Simulation summary

Compound	Symmetry	System	Functional	V_rel (far from the fault) [Å³]
InP	F-43m, #216	substitutional Tl on the In site at the (111) intrinsic stacking fault, charge state 0	r²SCAN (VASP)	2.1